First-principles data

## MgPSe₃ [No. 148]
r²SCAN+rVV10 results
computed band gap: 2.44 eV

## Cu₂MgGeSe₄ [No. 82]
PBEsol results
remark: doubtful: the gap is so narrow that the bands may be crossed or inverted
computed band gap: 0.13 eV